First-principles data

When a pair made of a nitrogen-for-oxygen substitution and an antimony-for-tin substitution in tetragonal rutile SnO2 (charge +1, spin 1/2, about Cs symmetry, nucleus: Sn with 6 O at 2.05 to 2.09 Å, 4.71 Å from the atom with the most spin) is calculated with DD-PBE0 on HSE06 geometries (remark: the isotropic part lacks core polarization), the isotropic ¹¹⁹Sn hyperfine coupling a is 17.1 MHz and the axial ¹¹⁹Sn hyperfine coupling b (A∥ = a + 2b) is 0.62 MHz.